DFT results

## TiIrO4 [Pmn21], neutral Ir-on-Ti antisite, 48-atom cell, from the pure elements
DFT-HSE06 results
remark: doubtful: it includes the strain energy of another functional's geometry
formation energy: 7.20 eV